DFT results

ScBrI2 (Cm) | r2SCAN+D3(BJ) (remark: doubtful) | effective mass of electrons 2.84 m₀
HgMg5S4Te2 (No. 146) | DFT-PBEsol | effective mass of electrons 0.23 m₀